MgSc₂O₄ (space group Fd-3m, no. 227), (100)-oriented surface
functional: PBEsol
remark: may be polar
γ_surf: 1.8 J m-2